Computed values

BrFeInP [P4mm] by DFT-LDA → density of electronic states g(E) within roughly 0.2 eV on either side of the Fermi level 0.836 states/eV per atom, average electron speed at the Fermi level 2.419 10⁵ m/s, spin polarisation of the electronic states near the Fermi level -25.08 %, largest local magnetic moment (spin contribution) 2.113 μB
RbBr2F [P4/mmm] by DFT-LDA → harmonic mean of the directional hole effective masses 1.616 m₀